{"formula": "Sr(H2PO2)2", "sg": "C2/c", "xc": "HSE06 hybrid DFT", "calculated electronic band gap [eV]": 7.02}
{"formula": "MgCdSe2 (magnesium cadmium selenide)", "sg": "Pc", "xc": "HSE06 hybrid DFT", "calculated electronic band gap [eV]": 2.21}
{"formula": "aluminate sodalite Al6Ca4O12Te", "xc": "r2SCAN meta-GGA", "calculated electronic band gap [eV]": 3.67}
{"formula": "RbCo2RhCl8 (rubidium cobalt rhodium chloride)", "sg": "R-3", "xc": "HSE06 hybrid DFT", "calculated electronic band gap [eV]": 3.00}
{"formula": "BiCdISe2", "sg": "C2/m", "xc": "GW (G0W0 from r2SCAN)", "calculated electronic band gap [eV]": 2.15}
{"formula": "Zn2BeO3 (zinc beryllium oxide)", "sg": "Imm2", "xc": "HSE06 hybrid DFT", "calculated electronic band gap [eV]": 3.58}
{"formula": "Cs2KCu2Br6 (cesium potassium copper bromide)", "sg": "C2/m", "xc": "HSE06 hybrid DFT", "calculated electronic band gap [eV]": 0.00}
{"formula": "antimony sulfide", "sg": "C2/m", "xc": "HSE06 hybrid DFT", "calculated electronic band gap [eV]": 1.76, "measured": "Sb2S3 (orthorhombic): band gap = 1.7 eV (0 K, approximate)"}
{"formula": "Na2Np2HfS6", "sg": "C2/m", "xc": "r2SCAN meta-GGA", "calculated electronic band gap [eV]": 0.57}
{"formula": "MnAl2Br2Cl6", "sg": "C2/m", "xc": "HSE06 hybrid DFT", "calculated electronic band gap [eV]": 5.31}
{"formula": "C8H18Cd2Cl4N2O6", "sg": "P21/c", "xc": "HSE06 hybrid DFT", "calculated electronic band gap [eV]": 5.75}
{"formula": "CaAgSb (calcium silver antimonide)", "sg": "Pnma", "xc": "r2SCAN meta-GGA", "calculated electronic band gap [eV]": 0.18}
{"formula": "C2F6Na2O4Sb2", "sg": "C2/c", "xc": "HSE06 hybrid DFT", "calculated electronic band gap [eV]": 4.63}
{"formula": "BaCuO7P2", "sg": "P-1", "xc": "HSE06 hybrid DFT", "calculated electronic band gap [eV]": 4.32}
{"formula": "KMgInCl6", "sg": "P-31c", "xc": "r2SCAN+rVV10", "calculated electronic band gap [eV]": 4.56}
{"formula": "Sr2BiVO6 (strontium bismuth vanadium oxide)", "sg": "Cmc2_1", "xc": "HSE06 hybrid DFT", "calculated electronic band gap [eV]": 4.18}